DFT results

r²SCAN predicts that La10MgTi7O30 (P3, #143) has an in-plane (ab) hole effective mass of 2.8 mₑ. r²SCAN predicts that Ca2InO3F (P4/nmm, #129) has a shortest In–O bond length of 2.06 angstrom, a shortest Ca–O bond length of 2.13 angstrom and a shortest Ca–F bond length of 2.21 angstrom. r²SCAN+rVV10 gives Cs3NaNp2S6 (C2/m) a CBM effective mass of 14.00 mₑ. r²SCAN+rVV10 gives K3AgNp2Se6 (C2/m) a theoretical electronic band gap of 0.85 eV. r²SCAN+rVV10 predicts that C10H15N5O4 (P2_1, #4) has a nitrogen 2p occupation number per atom of 3.6 and a barycentre of the filled part of the N 2p band referenced to the valence band edge Ev of -4.61 eV. HSE06 predicts that IrPtP (F-43m, #216) has a theoretical electronic band gap of 0.00 eV. r²SCAN predicts that Na2BeGeSe4 (I-4, #82) has an energy above hull (E_hull) of 17 meV per atom, an energy of cohesion of 3.39 eV/atom and a density ρ of 3.81 g/cm^3. r²SCAN gives BaSr4InAl5 (P-6m2, #187) a ΔHf of -0.33 eV/atom. r²SCAN+rVV10 predicts that Rb2CaPbSb2 (Ibam) has a mean Bader effective charge QB of Rb of 0.74 e, a mean Bader effective charge QB of Ca of 1.36 e, a mean Bader effective charge QB of Pb of 0.20 e and a mean Bader effective charge QB of Sb of -1.51 e. HSE06 predicts that LaIn2PuTe4 (P2/m, #10) has a theoretical electronic band gap of 0.60 eV. r²SCAN+U gives FrEuMo2O8 (P-3m1, #164) a magnetic moment per atom of 0.50 μB per atom. r²SCAN shifted to the HSE06 gap gives Na3IrH6 (Pnma, #62) an index of refraction along a at a wavelength of 589 nm of 1.85, a refractive index nb at 589 nm of 1.84 and a real part of the refractive index for E ∥ c at 589 nm of 1.82. r²SCAN+rVV10 predicts that La6OsCl10 (P-1, #2) has a chlorine 3p occupation number per atom of 5.4 and a barycentre of the filled part of the Cl 3p band referenced to the valence band edge Ev of -5.71 eV. HSE06 gives Ac3Be2CrO8 (P-3m1, #164) a maximum absolute site-projected moment within Cr spheres of 2.42 μB. HSE06 gives CrV5(PO4)6 (P1) a theoretical electronic band gap of 1.91 eV. r²SCAN gives Li4TeO5 (P-1, #2) a CBM effective mass of 0.72 mₑ.